DFT results

| Formula | Space group | Method | Result |
|---|---|---|---|
| IrNi4Ca2Sb3 | No. 115 | r2SCAN meta-GGA | n(Sb 5p) per atom summed over filled states 4.0; DOS-weighted average of E − E_F over occupied Sb 5p states -3.87 eV |
| Y4GaTe3 | Cmmm | r²SCAN+rVV10 | interband contribution to ε_2 at 3 eV 5.7; interband contribution to ε_2 at 5 eV 9.2 |
| Ru5Ta3B2 | No. 127 | r2SCAN meta-GGA | G 173 GPa; modulus of elasticity 437 GPa; ν 0.26; ρ 13.4 g/cm^3; B 305 GPa; elastic anisotropy (universal index) 0.05 |
| FeMnTiHf | No. 99 | r2SCAN meta-GGA | Hf local moment -0.45 μ_B; Ti local moment -0.95 μ_B; Mn local moment 3.19 μ_B; Fe local moment 1.86 μ_B |
| Ba4Eu4Zn3PtO15 | P63mc | HSE06 hybrid DFT | calculated E_g 1.98 eV |
| LaAgIn | P-62m | r2SCAN meta-GGA | 400–700 nm absorption cross section per volume of a sphere in water in the small-particle limit 18 μm²/μm³; 700–1350 nm absorption cross section per volume of a sphere in water in the small-particle limit 4.7 μm²/μm³ |
| AuRh3Mg4 | No. 166 | r2SCAN meta-GGA | C11 213 GPa; C12 82.6 GPa; C13 69.8 GPa; C33 227 GPa; C44 54.7 GPa; C14 -15.1 GPa |
| pyrochlore calcium pyroantimonate | - | r2SCAN meta-GGA | average atomic basin volume of calcium from Bader analysis 11.7 Å^3; average atomic basin volume of antimony from Bader analysis 8.8 Å^3; average atomic basin volume of oxygen from Bader analysis 13.9 Å^3 |
| Pt2CuSi4 | Cc | r2SCAN meta-GGA | electric field gradient V_zz at Cu -5.16 ×10²¹ V/m²; η_Q(Cu) 0.67; Cu quadrupolar coupling magnitude 27.4 MHz; highest ν_NQR(Cu) 14.7 MHz |
| BiHfSc | No. 139 | r2SCAN meta-GGA | interband contribution to ε_2 at 3 eV 14; interband contribution to ε_2 at 5 eV 11 |
| AuCu3-type Ga3Lu | - | r2SCAN meta-GGA | average atomic basin volume of lutetium from Bader analysis 14.6 Å^3; average atomic basin volume of gallium from Bader analysis 19.2 Å^3 |
| In2ScLiBr6 | No. 14 | r²SCAN+rVV10 | calculated E_g 2.39 eV |